{"formula": "indium monophosphide (InP)", "sg": "F-43m, #216", "case": "ordered substitutional alloy with Sc occupying 1/8 of the In sites, neutral In7ScP8 cell of symmetry F-43m, in tension along [111], other stresses relaxed", "xc": "r2SCAN", "In-P bond length (most elongated bond of this type) under a tensile strain of 12.5% [Å]": 2.809, "In-P bond length (most elongated bond of this type) under a tensile strain of 15% [Å]": 2.903, "In-P bond length (most elongated bond of this type) under a tensile strain of 16.8% [Å]": 2.997, "In-P bond length (most elongated bond of this type) under a tensile strain of 17.5% [Å]": 3.044, "In-P bond length (most elongated bond of this type) under a tensile strain of 18.8% [Å]": 3.117, "In-P bond length (most elongated bond of this type) under a tensile strain of 20% [Å]": 3.320}